beta1-Cu3Al [Fm-3m] by r²SCAN → ΔHf -0.18 eV atom⁻¹ [observed: Cu3Al (phase not stated): formation enthalpy -16.8 kcal/mol (298 K)]